## AuNi4In (P-6m2)
r2SCAN meta-GGA results
remark: doubtful: it includes the strain energy of another functional's geometry
enthalpy of formation: 0.13 eV per atom

## Hg3S4Te2Zn3 (P3m1, #156)
PBEsol+D3(BJ) results
remark: doubtful: it includes the strain energy of another functional's geometry
enthalpy of formation: -0.29 eV per atom